{"compound": "Mg₂La₃Pt₂AuIn", "space_group": "Amm2", "system": "(010) slab, 13.2 Å film", "method": "DFT-r2SCAN", "DOS within ~0.2 eV of EF [states/eV per atom]": 0.773}
{"compound": "barium zinc aluminum silicide (BaZnAlSi₂)", "space_group": "I4̄m2", "system": "neutral vacant Al site (VAl), 25-atom cell", "method": "r²SCAN+SOC", "DOS within ~0.4 eV of EF [states/eV per atom]": 0.282}
{"compound": "Sc-Co-Al compound Sc₂CoAl₈", "space_group": "P4/mmm", "system": "neutral interstitial Al (Alᵢ), 33-atom cell, from the pure elements", "method": "MACE-MPA-0 (machine-learned potential)", "energy of formation [eV]": 0.94}
{"compound": "Sc-Ir-Co-Ga compound ScIrCoGa", "space_group": "F4̄3m", "system": "(110) slab, 8.6 Å film", "method": "BEEF-vdW", "remark": "doubtful: it includes the strain energy of another functional's geometry", "surface energy [J m-2]": 1.69}
{"compound": "platinum boride (Pt₃B₂)", "space_group": "R3̄c", "system": "N-on-B substitution (NB), 1 in 16", "method": "DFT-r2SCAN", "DOS within ~0.4 eV of EF [states/eV per atom]": 0.214}
{"compound": "Ir-Rh compound Ir₈Rh", "system": "(100)-oriented film, about 8 Å thick ({110} on the underlying cubic axes), with Au for the outermost Ir", "method": "DFT-HSE06", "calculated Eg [eV]": 0.00}
{"compound": "In4FeRu3Ga4", "space_group": "Imm2", "method": "PET-OMat-S (machine-learned potential)", "Debye characteristic temperature from elastic data [K]": 247.5}
{"compound": "AlB₄P₃As₂", "space_group": "R3m", "method": "HISS", "calculated maximum gap around the Fermi energy [eV]": 1.185, "calculated HOMO-LUMO gap [eV]": 1.185}